Within ωB97X-D3(BJ), gaseous Ir(CO)2(NO)⁺ (doublet, cation of: dicarbonyl(nitrosyl)iridium) is found to have a distance from the Ir centre to the nearest ligand C atom of 1.842 Å, a max. central atom-ligand distance d(Ir-C) of 1.972 Å, a distance between the iridium and nitrogen atoms of 1.905 Å, a carbon–iridium–carbon angle of 90 deg, a smallest C–Ir–N bond angle of 98 deg and a maximum bond angle θ(C-Ir-N) of 171 deg.

Within ωB97X-D3(BJ), gaseous IrCp(OH2)⁺ (doublet, cation of: aqua(cyclopentadienyl)iridium) is found to have a distance from the Ir centre to the nearest ligand C atom of 2.087 Å, a max. central atom-ligand distance d(Ir-C) of 2.254 Å, a distance between the iridium and oxygen atoms of 2.110 Å and a Cg–Ir–O angle (Cg = Cp ring centroid) of 150 deg.